## BiCdO2Cl (No. 11)
r2SCAN+rVV10 results
EFG tensor eigenvalue Vzz for Bi: -52.4 ×10²¹ V/m²
ηQ(Bi): 0.31
magnitude of the Bi quadrupole coupling constant: 535 MHz
highest-frequency Bi NQR line: 88.5 MHz
EFG tensor eigenvalue Vzz for Cd: 10.0 ×10²¹ V/m²
ηQ(Cd): 0.23

## Na3Ca2NbO6 (No. 70)
r2SCAN shifted to the HSE06 gap results
direct absorption onset at α = 1 μm⁻¹: 5.56 eV
calculated energy difference ΔE (absorption onset minus band gap): 0.24 eV
direct absorption onset at α = 10 μm⁻¹: 5.75 eV
absorption coefficient at 589 nm from direct transitions: 0.00 per μm
ideal solar cell efficiency for a 0.5 μm thick absorber with direct absorption only: 0.0 %

## Ra2MgPoO6 (No. 225)
r2SCAN shifted to the HSE06 gap results
RI (long-wavelength limit): 2.09
ε∞: 4.37
refractive index at 589 nm: 2.39
direct absorption onset at α = 1 μm⁻¹: 2.09 eV
calculated energy difference ΔE (absorption onset minus band gap): 0.31 eV
direct absorption onset at α = 10 μm⁻¹: 3.32 eV

## Cu4Ag (No. 59)
r²SCAN results
formation energy from the elements: 0.1 eV atom⁻¹

## Rh2Al (No. 63)
r²SCAN results
C44: 34.3 GPa
C55: 114 GPa
C66: 118 GPa

## BaCu2V2O8 (No. 2)
r²SCAN results
magnetic moment: 0.0 Bohr magnetons per atom

## Y2Rh4Ga3Al (No. 115)
r²SCAN results
ρλ along the worst axis: 21.5 ×10⁻¹⁶ Ω m²

## Mg4In (No. 87)
r²SCAN results
nearest-neighbour bond length d(Mg–In): 3.14 Å